Calculations on the gas-phase reaction Ta(NtBu)(NMe2)3 + H2 → Ta(NtBu)H(NMe2)2 + HNMe2 with PBE0-D3(BJ) yield a magnitude of the transition state's imaginary frequency of 1088 cm-1, a H-H distance in the transition state (breaking bond) of 0.980 Å, a Ta-N distance in the transition state (breaking bond) of 2.135 Å, a N-H distance in the transition state (forming bond) of 1.378 Å and a Ta-H distance in the transition state (forming bond) of 2.053 Å.
With r2SCAN meta-GGA, we obtain for an O atom (bonded to 1 In, 1 Ga and 1 Zn; 3.53 Å from the defect) at interstitial H (charge -1; as H on metal; nearest metals Zn at 1.6 Å, Zn at 1.8 Å, In at 2.7 Å, In at 2.7 Å and Zn at 3.2 Å) in non-crystalline InGaZnO4 (remark: not checked against measurements; a learned potential made the glass; usually not the lowest form at this charge; includes a lasting rearrangement of the glass; without the cell's charged background, about 0.2 eV higher per unit of positive charge; with the core hole its sign may differ) an initial-state O 1s binding-energy shift (relative to its element's mean in the defect-free film) of -0.20 eV and an initial-state O 1s binding-energy shift (relative to the same atom without the defect) of -0.26 eV.
Calculations on CO adsorbed on RhSi(011) (MnP type, b < a < c setting) with Si termination with rev-vdW-DF2 (remark: this method missed its lab check on binding energies) yield a harmonic free energy of adsorption at 10 Pa (200 °C) of -0.10 eV, a harmonic free energy of adsorption at 10 Pa (300 °C) of 0.13 eV and a harmonic free energy of adsorption at 10 Pa (400 °C) of 0.37 eV.
Calculations on an isolated neutral Sn–Sn atom pair (lowest-energy electronic solution found, vs. two non-interacting atoms) with scalar-relativistic CCSD(T) (remark: not checked against measurements) yield an interaction energy (0.9 Å apart) of 457.0 eV, an interaction energy (1 Å apart) of 290.2 eV, an interaction energy (1.1 Å apart) of 183.5 eV, an interaction energy (1.2 Å apart) of 116.5 eV, an interaction energy (1.3 Å apart) of 74.56 eV and an interaction energy (1.4 Å apart) of 48.06 eV.